Within r²SCAN, BeZnSe2 (R3m, rhombohedral) (+3% uniaxial deformation along [0001]) is found to have an energy difference ΔE with respect to the unstrained lattice of 7.109 meV per atom and a σ (uniaxial, tension positive) of 3.872 GPa.

Within r²SCAN, Cd2Hg3Te5 (R3m, rhombohedral) (-1% (0001) biaxial strain) is found to have an energy difference ΔE with respect to the unstrained lattice of 1.616 meV per atom and a mean in-plane normal stress in the tension-positive convention of -0.739 GPa.

Within vdW-DF, LaInTe2 (R3m, rhombohedral) (uniaxial ε_[11-20] = +2%, ε⊥ = 0) is found to have an energy difference ΔE with respect to the unstrained lattice of 2.003 meV per atom and a σ (uniaxial, tension positive) of 0.765 GPa.

Within LDA, scheelite ZrGeO4 (+1.6% (100) biaxial strain, out-of-plane dimension fixed) is found to have an energy difference ΔE with respect to the unstrained lattice of 7.867 meV per atom and a mean in-plane normal stress in the tension-positive convention of 7.913 GPa.

LiLa2AuO2Te2 (P-4m2, tetragonal) (-0.75% (001) biaxial strain) was studied in PBEsol, where its energy difference ΔE with respect to the unstrained lattice equals 0.904 meV per atom and its mean in-plane normal stress in the tension-positive convention equals -0.932 GPa.

Within r²SCAN, fergusonite LuNbO4 (C2/c, monoclinic) (+2% (001) biaxial strain, out-of-plane dimension fixed) is found to have an energy difference ΔE with respect to the unstrained lattice of 9.222 meV per atom and a mean in-plane normal stress in the tension-positive convention of 5.876 GPa.

RhGaS (Pmn21, orthorhombic) (+1% uniaxial deformation along [010]) was studied in rMS-RPBEl, where its energy difference ΔE with respect to the unstrained lattice equals 0.784 meV per atom and its σ (uniaxial, tension positive) equals 1.531 GPa.

V6Mo3MnCr2 (Cmmm) (+2.4% uniaxial strain along [010]) was studied in PET-OMat-S (machine-learned potential), where its energy difference ΔE with respect to the unstrained lattice equals 2.733 meV per atom and its σ (uniaxial, tension positive) equals 2.834 GPa.

Ga2AlSb3 (I-4m2, tetragonal) (+2.4% uniaxial deformation along [100]) was studied in r²SCAN, where its energy difference ΔE with respect to the unstrained lattice equals 4.307 meV per atom and its σ (uniaxial, tension positive) equals 1.978 GPa.

Within PBEsol, Cu2ZnHfS4 (I-42m, tetragonal) (+1.6% (001) biaxial strain) is found to have an energy difference ΔE with respect to the unstrained lattice of 2.497 meV per atom and a mean in-plane normal stress in the tension-positive convention of 1.304 GPa.

MgLaCuP2 (P3m1, trigonal) (-2.4% (11-20) biaxial strain) was studied in r2SCAN+SOC, where its energy difference ΔE with respect to the unstrained lattice equals 12.69 meV per atom and its mean in-plane normal stress in the tension-positive convention equals -4.244 GPa.

Within PET-OMat-S (machine-learned potential), Sr2CdAsSb (Cmc21, orthorhombic) (+1.5% (010) biaxial strain) is found to have an energy difference ΔE with respect to the unstrained lattice of 3.223 meV per atom and a mean in-plane normal stress in the tension-positive convention of 1.033 GPa.

rock-salt PbTe (+1.2% uniaxial deformation along [111]) was studied in SevenNet-0 (machine-learned potential), where its energy difference ΔE with respect to the unstrained lattice equals 0.533 meV per atom and its σ (uniaxial, tension positive) equals 0.407 GPa.

Within rMS-RPBEl, cubic CaZrF6 (Fm-3m) (+1.6% biaxial strain in the (001) plane) is found to have an energy difference ΔE with respect to the unstrained lattice of 3.445 meV per atom and a mean in-plane normal stress in the tension-positive convention of 1.973 GPa.

Within PET-OMat-S (machine-learned potential), NiCuAl (Cmcm) (-1.2% biaxial strain in the (010) plane) is found to have an energy difference ΔE with respect to the unstrained lattice of 3.154 meV per atom and a mean in-plane normal stress in the tension-positive convention of -3.583 GPa.

Within vdW-DF3-opt2, ZrAuIn (F-43m, cubic) (-0.75% (111) biaxial strain) is found to have an energy difference ΔE with respect to the unstrained lattice of 1.758 meV per atom and a mean in-plane normal stress in the tension-positive convention of -1.609 GPa.

Within AM05, delafossite CuAlO2 (R-3m, rhombohedral) (-1% uniaxial deformation along [0001]) is found to have an energy difference ΔE with respect to the unstrained lattice of 1.771 meV per atom and a σ (uniaxial, tension positive) of -5.318 GPa.

Within PET-OMat-S (machine-learned potential), NaLiAg2HfS4 (P-42m, tetragonal) (-2% (001) biaxial strain) is found to have an energy difference ΔE with respect to the unstrained lattice of 4.448 meV per atom and a mean in-plane normal stress in the tension-positive convention of -1.471 GPa.

CsTiO6Cl (P312, trigonal) (+2.4% (0001) biaxial strain) was studied in PBEsol, where its energy difference ΔE with respect to the unstrained lattice equals 12.78 meV per atom and its mean in-plane normal stress in the tension-positive convention equals 5.435 GPa.

Hf2CN4 (P-3m1, trigonal) (+1% uniaxial deformation along [0001]) was studied in LDA, where its energy difference ΔE with respect to the unstrained lattice equals 0.989 meV per atom and its σ (uniaxial, tension positive) equals 2.846 GPa.

ZB GaAs (+1.5% uniaxial deformation along [001]) was studied in PBEsol, where its energy difference ΔE with respect to the unstrained lattice equals 1.256 meV per atom and its σ (uniaxial, tension positive) equals 1.213 GPa.

Within PET-MAD-S 1.6 (machine-learned potential), Si-III (-1.2% uniaxial deformation along [111]) is found to have an energy difference ΔE with respect to the unstrained lattice of 1.151 meV per atom and a σ (uniaxial, tension positive) of -1.751 GPa.

Within PBEsol, BiGaO3 (Pcca, orthorhombic) (-0.75% (010) biaxial strain) is found to have an energy difference ΔE with respect to the unstrained lattice of 0.587 meV per atom and a mean in-plane normal stress in the tension-positive convention of -0.921 GPa.

InGaPAs (Pmm2, orthorhombic) (-2.4% uniaxial deformation along [001]) was studied in PBEsol, where its energy difference ΔE with respect to the unstrained lattice equals 2.962 meV per atom and its σ (uniaxial, tension positive) equals -1.530 GPa.

Ge3Si5 (R3m, rhombohedral) (uniaxial ε_[0001] = +1.6%, ε⊥ = 0) was studied in r²SCAN, where its energy difference ΔE with respect to the unstrained lattice equals 3.139 meV per atom and its σ (uniaxial, tension positive) equals 2.950 GPa.

Within SevenNet-0+D3(BJ) (machine-learned potential), BeCd2Te3 (P3m1, trigonal) (-1.2% (0001) biaxial strain) is found to have an energy difference ΔE with respect to the unstrained lattice of 1.836 meV per atom and a mean in-plane normal stress in the tension-positive convention of -0.817 GPa.

Within r²SCAN, Hg2STe (P-4m2) (+1% biaxial strain in the (001) plane) is found to have an energy difference ΔE with respect to the unstrained lattice of 0.747 meV per atom and a mean in-plane normal stress in the tension-positive convention of 0.388 GPa.

Within rMS-RPBEl, Sc2InAlN4 (R-3m, rhombohedral) (+0.75% (0001) biaxial strain) is found to have an energy difference ΔE with respect to the unstrained lattice of 1.576 meV per atom and a mean in-plane normal stress in the tension-positive convention of 3.465 GPa.

Within r2SCAN+rVV10, SnZnS2 (R3m, rhombohedral) (+0.75% (0001) biaxial strain) is found to have an energy difference ΔE with respect to the unstrained lattice of 0.969 meV per atom and a mean in-plane normal stress in the tension-positive convention of 0.899 GPa.

Within r2SCAN+D3(BJ), ScInS3 (P21/m, monoclinic) (uniaxial ε_[010] = +1.5%, ε⊥ = 0) is found to have an energy difference ΔE with respect to the unstrained lattice of 1.558 meV per atom and a σ (uniaxial, tension positive) of 1.347 GPa.

Within PBEsol, CsClF6 (R-3m, rhombohedral) (-1% uniaxial deformation along [11-20]) is found to have an energy difference ΔE with respect to the unstrained lattice of 0.069 meV per atom and a σ (uniaxial, tension positive) of -0.106 GPa.

ScO2 (C2/m, monoclinic) (uniaxial ε_[100] = +3%, ε⊥ = 0) was studied in PET-OMat-S+D3(BJ) (machine-learned potential), where its energy difference ΔE with respect to the unstrained lattice equals 9.660 meV per atom and its σ (uniaxial, tension positive) equals 9.507 GPa.